DFT results

Sr₃CaZn₂ (P4mm, tetragonal) was studied in r2SCAN meta-GGA, where its net magnetic moment μ equals 0.0 μB per atom.

Within r²SCAN shifted to the HSE06 gap, Ag₄GeO₅ (I4, tetragonal) is found to have a 589 nm refractive index of 1.27.

PbTe₂ (Pa-3, cubic) was studied in r²SCAN + SOC (remark: The undoped crystal's own electrons and holes change the coefficient by 10 μV/K or more up to 10¹⁹ per cm³ at 300 K, up to 10²⁰ at 600 K and up to 10²¹ at 900 K, and the second set's often at heavier doping and lower temperature too. Those values, of which some even have their sign reversed, hang on the gap, and on giving electrons and holes the same relaxation time. r2SCAN can close a real gap. HSE06 gives these bands no gap), where its thermopower of the undoped material at 300 K assuming DOS-proportional scattering equals 29 uV/K, its thermopower of the undoped material at 600 K assuming DOS-proportional scattering equals 69 uV/K and its thermopower of the undoped material at 900 K assuming DOS-proportional scattering equals 68 uV/K.

A Nb–O defect pair (Nb_Hf–Oᵢ) in monoclinic HfO₂ was studied in HSE06 hybrid DFT, where its metastable (0/−) charge transition level above the VBM equals 1.76 eV and its metastable (0/−) charge transition level below the CBM equals 3.96 eV.

Within r²SCAN+rVV10 and r²SCAN, CuCd2GaTe4 (I-42m) is found to have a h⁺ polaron eff. mass of 0.64 m0.

Within r2SCAN meta-GGA, La₅Mg₄Al₄ (I4/m, tetragonal) is found to have an absolute value of the nuclear quadrupole coupling constant of aluminum of 4.50 MHz and an Al NQR frequency ν_NQR (highest line) of 1.27 MHz.

Within r²SCAN+rVV10 shifted to the HSE06 gap, C16H11OCl (P1) is found to have an Abbe number of 7.5.

Within r²SCAN+rVV10, Ba₃Sr₂Sb₃ (P6₃/mcm, hexagonal) is found to have a formation energy of -1.2 eV/atom.

Within r2SCAN meta-GGA, the 193Ir Mössbauer spectrum of HfCrIr2 (P4/mmm) is found to have an iridium quadrupole splitting Δ of 2.49 mm/s, a principal EFG component Vzz at the Ir site of 15.5 ×10²¹ V/m² and an EFG asymmetry parameter η at the Ir site of 0.51.

Y₅Ir₂ (C2/c, monoclinic) was studied in r2SCAN meta-GGA, where its principal EFG component Vzz at the Ir site equals 22.6 ×10²¹ V/m², its EFG asymmetry parameter η at the Ir site equals 0.39, its absolute value of the nuclear quadrupole coupling constant of iridium equals 446 MHz and its Ir NQR frequency ν_NQR (highest line) equals 229 MHz.

Within r²SCAN+rVV10, ScVO₄(101) on top of Li₂AgSb(110) is found to have an interface dipole potential step ΔV of -0.47 eV.

Within r²SCAN+rVV10 with HSE06 band edges, the Bi₂OS₂(001)/HfSe₃(001) heterojunction is found to have a barrier height for holes going from Bi₂OS₂ to HfSe₃ of 0.35 eV and a barrier height for electrons going from HfSe₃ to Bi₂OS₂ of 0.21 eV.

Within r2SCAN meta-GGA, the 193Ir nuclear gamma resonance (NGR) spectrum of Sr₃Ir₂Zn₄ (C2/m, monoclinic) is found to have an iridium quadrupole splitting Δ of 1.91 mm/s, a principal EFG component Vzz at the Ir site of 11.6 ×10²¹ V/m² and an EFG asymmetry parameter η at the Ir site of 0.62.

Within r2SCAN meta-GGA, OsAsSe (P2₁/c, monoclinic) is found to have a principal EFG component Vzz at the Os site of -15.5 ×10²¹ V/m², an EFG asymmetry parameter η at the Os site of 0.18, an absolute value of the nuclear quadrupole coupling constant of osmium of 323 MHz and an Os NQR frequency ν_NQR (highest line) of 162 MHz.

La₆IrBr₁₀ (P-1, triclinic) was studied in r²SCAN+rVV10, where its La–Ir nearest-neighbor distance equals 2.76 Å and its La–Br nearest-neighbor distance equals 2.94 Å.

Within HSE06 hybrid DFT, a Mg–Mg defect pair (Mg_Al–Mg_Al) in rhombohedral LaAlO₃ (remark: the host may rearrange around Mg_Al–Mg_Al(+2); a level of Mg_Al–Mg_Al may be missing) is found to have a pairing energy for Fermi level at the valence band maximum (positive if bound) of 0.24 eV.